First-principles data

Formula	System	Theory	Remark	Top optical phonon [cm⁻¹]
antiperovskite Sr$_3$SnO	uniaxial [001] strain of +0.8%	r2SCAN	without LO-TO splitting	254